Simulation summary

| formula | system | method | height above the adsorbate-free surface's top heavy atom [Å] |
|---|---|---|---|
| bare monoclinic HfO2(-111) | Cl atom (bonded to Ta; Cl-Ta 2.32 Å) of intact adsorbed TaCl5, coverage 0.76 per nm² | r²SCAN+rVV10 | 4.1 |